DFT results

Formula; Space group; Case; Theory; Remark; Result
a-InGaZnO (In:Ga:Zn = 2:2:1); -; "O atom (bonded to 2 In and 1 Ga; 3.46 Å from the defect) at interstitial H (charge -1; as H on metal; nearest metals Ga at 1.6 Å, In at 1.9 Å, Ga at 2.7 Å, Zn at 3.1 Å and Ga at 3.2 Å)"; r2SCAN meta-GGA; "not checked against measurements; a learned potential made the glass; usually not the lowest form at this charge; without the cell's charged background, about 0.2 eV higher per unit of positive charge; with the core hole its sign may differ"; "O 1s binding energy shift without final-state effects, relative to the O average in the defect-free film -0.74 eV; initial-state ΔBE(O 1s) vs. the same atom without the defect 0.05 eV"
clean Ru(0001) surface; -; reaction benzotriazole → C6H4N3* + H* (by C-H scission), cell footprint 1.01 nm², gas pressure set to 10 Pa; transition-state theory on rev-vdW-DF2//r2SCAN+rVV10; "this method missed its lab check on sticking probabilities; with estimated vibrations"; base-10 logarithm of the unimolecular rate constant from the adsorbed state in s⁻¹ at 250 °C 5.2
planar-constrained hexagonal h-AlN with 25% of the cations replaced by Sc; -; epitaxially strained to the (0001) plane of the wurtzite phase at +2% biaxial strain, single Al36Sc12N48 SQS; r2SCAN+rVV10; -; "volume per cation 20.44 Å3; c/a 1.332; σ_∥ (mean in-plane stress, tensile positive) -15.7 GPa"
RhCl(CO)2 + AlH3 → RhH(CO)2 + AlH2Cl (gas-phase ligand exchange); -; -; PW6B95-D3(BJ)//ωB97X-D3(BJ); not checked against measurements; Δ_rH(298 K) -79.7 kJ/mol
Mo(110), with half a layer of O in threefold hollows (2×1); -; "C atom (in C2H5; bonded to 2 H and C, and to 2 Mo of the surface) of reacted GaEt3 (split into C4H10Ga (on O) and C2H5 (on Mo)), coverage 0.89 per nm²"; PBEsol ΔSCF on r2SCAN+rVV10 geometries; "its lab check passed, but had no case like this; other products may be lower"; C 1s core-electron binding energy (CEBE) from E_F on a scale anchored to one measured line 283.75 eV
clean (0001) surface of ruthenium in comparison with amorphous SiO2 bearing 4.1 OH per square nanometer; -; "initial uptake of tricarbonyl(trimethylenemethane)ruthenium after the inhibitor butylamine (100 Pa; a layer with a one-molecule gap in each cell wherever it stays), at 10 Pa precursor"; transition-state theory on optB88-vdW//r2SCAN+rVV10 (no better than guessing on published processes); "r2SCAN+rVV10 missed its lab check on sticking probabilities; first steps on ideal surfaces, not a film's selectivity; one patch of a glass that a learned potential made; the reference surface relaxed to a lower form; the slab has a lower form; this approach missed its lab check on selectivity; uptake on Ru(0001) may be too high"; log10[uptake rate on Ru(0001) / uptake rate on SiO2] at 150 °C 4.6
monoclinic (P21/c) ZrO2 with Gd on 3.12% of the cation sites, Ga on 3.12% of the cation sites and compensating vacancies on 1.56% of the O sites; -; stress-free, one quasi-random Zr30GdGaO63 cell; r2SCAN+rVV10; -; "mean net Bader charge of Gd 2.20 e; mean net Bader charge of Zr 2.68 e; mean net Bader charge of Ga 1.99 e; mean net Bader charge of O -1.34 e"
*CH2CH + *O → *CH2C + *OH on Ir(111); -; -; rev-vdW-DF2; not checked against measurements; ΔE_rxn (species adsorbed separately) -0.20 eV
rhodium metal (Rh); Fm-3m; unsupported (110) film with a thickness of 1.21 nm, made, 9 layers of atoms, upper face decorated with ordered chlorine adatoms (9.8 nm⁻²), J ∥ [1-10], T = 300 K, decomposed by projected weight in spheres around the atoms; r2SCAN meta-GGA; "magnetic here, unlike the bulk, perhaps spuriously; functionals differ widely on its moments; the adsorbed atoms are so close that they probably repel and overlap"; "G_ads/G_total (ballistic, adsorbed Cl) 2.3 %; fraction of the ballistic conductance carried by layer 1 from the top 10.4 %; fraction of the ballistic conductance carried by layer 2 from the top 11.8 %; fraction of the ballistic conductance carried by layer 3 from the top 11.9 %; fraction of the ballistic conductance carried by layer 4 from the top 9.8 %; fraction of the ballistic conductance carried by layer 5 from the top 10.9 %"
gaseous ZrMe2; -; name: dimethylzirconium; PBE0-D3(BJ)//ωB97X-D3(BJ); "not checked against measurements; a ground state's spin is unsure"; "ionization energy without geometry relaxation 6.37 eV; adiabatic ionization energy (AIE) 6.19 eV; vertical EA 0.49 eV; EA_ad 0.56 eV"
O diffusion into the Al-terminated θ-CuAl2(001) surface; -; most weakly bound atom of a 9.6 atoms/nm² O adlayer (7 per cell), the rest remaining adsorbed, from its most stable subsurface site within 2.15 Å of the surface to its most stable site at a depth of 2.15–5 Å; BEEF-vdW + harmonic transition-state theory on rescaled rev-vdW-DF2 geometries and vibrations; "not checked against measurements; the layer reconstructs the surface, and other reconstructions may be lower; a host atom moved far off its site; a whole plane shifted sideways, so it may depend on the slab's size"; "base-10 logarithm of the rate constant in s⁻¹ at 200 °C -0.1; base-10 logarithm of the rate constant in s⁻¹ at 300 °C 2.2; base-10 logarithm of the rate constant in s⁻¹ at 400 °C 3.8"
clean β-Ga2O3(010) surface; -; reaction Ga* + SiCl4(g) → [1 Si in Ga's place, with 1 Cl adsorbed]* + GaCl3(g) at a top Ga atom (originally bonded to 3 O), surface unit cell of 1.37 nm²; HSE06-D3(BJ)//r2SCAN+rVV10; "not checked against measurements; the surface is metastable, as it has a lower form"; ΔE_rxn of the conversion -3.34 eV